formula  symmetry  case  method  calculated band gap [eV]
ordered Al0.5In0.5SiS3  Cm  -  HSE06+D3(BJ)  1.86
MgLi2SnS4  I-42m  -  mBJ  3.35
ordered Sc2Hf0.5Ti0.5In3  I4/mmm  (001) biaxial strain, ε = +1.5%  PBEsol+DMFT  0.00
CdCu2GeSe2Te2  Fmm2  -  PBEsol  0.00
Hf3Ir6LiMg2  Immm  -  r2SCAN  0.00
HP3-S2Si  -  -  LDA  2.61
CdLi2Se2SiTe2  C2  -  DD-RSH-CAM  2.71
K2PdSe2  Immm  -  GW (G0W0@PBE)  2.02